Simulation summary

- the reaction CuI* → Cu* + I* on Al-terminated θ-CuAl2(001) precovered with 3.4 CH3CH(CH2)CH3 per nm², 1.46 nm² cell: harmonic transition-state theory on optB88-vdW//rev-vdW-DF2 (remark: the same calculation in rev-vdW-DF2 missed its lab check on clean surfaces' barriers; the surface itself rearranges; DFT didn't follow the whole path) 200 °C forward rate constant, log10(k/s⁻¹) 9.9, 300 °C forward rate constant, log10(k/s⁻¹) 10.3, 400 °C forward rate constant, log10(k/s⁻¹) 10.6, log10 of the reverse reaction rate per site in s⁻¹ at unit coverages and 300 °C 7.0, log10 of the reactive sticking coefficient at 300 °C, neglecting site blocking by the layer 0.0
- reaction NiCp(NO)* → Ni(NO)* + (Cp)* on Al/Ni-terminated NiAl(110) precovered with 6.4 CH3 per nm², simulation cell of 0.94 nm² in the surface plane: harmonic transition-state theory on optB88-vdW//rev-vdW-DF2 (remark: the same calculation in rev-vdW-DF2 missed its lab check on clean surfaces' barriers; a lower path may have been missed; only an estimate, as no saddle converged; may be too fast, as any rise to the separated fragments isn't counted) 200 °C forward rate constant, log10(k/s⁻¹) -9.6, 300 °C forward rate constant, log10(k/s⁻¹) -5.2, 400 °C forward rate constant, log10(k/s⁻¹) -2.1, log10 of the reactive sticking coefficient at 300 °C, neglecting site blocking by the layer -7.0
- reaction CH<sub>3</sub>C* → CH<sub>3</sub>* + C* on Ni/Si-terminated NiSi(010) (axes b < a < c): harmonic transition-state theory on optB88-vdW//rev-vdW-DF2 (remark: the same calculation in rev-vdW-DF2 missed its lab check on barriers; the barrier may be too low, as DFT didn't follow the whole path) 200 °C forward rate constant, log10(k/s⁻¹) -0.8, 300 °C forward rate constant, log10(k/s⁻¹) 1.6, 400 °C forward rate constant, log10(k/s⁻¹) 3.3, log10 of the reverse reaction rate per site in s⁻¹ at unit coverages and 300 °C 2.2
- the reaction CH3OH* → CH3O* + H* on Ir(111) precovered with 1.9 hfac per nm², 1.61 nm² cell, hfac: hexafluoroacetylacetonate: harmonic transition-state theory on r2SCAN+rVV10//rev-vdW-DF2 (remark: the same calculation in rev-vdW-DF2 missed its lab check on clean surfaces' barriers; the barrier may be too high, as the path starts above the reactants' lowest state) 200 °C forward rate constant, log10(k/s⁻¹) 2.9, 300 °C forward rate constant, log10(k/s⁻¹) 4.6, 400 °C forward rate constant, log10(k/s⁻¹) 5.8, log10 of the reverse reaction rate per site in s⁻¹ at unit coverages and 300 °C 7.3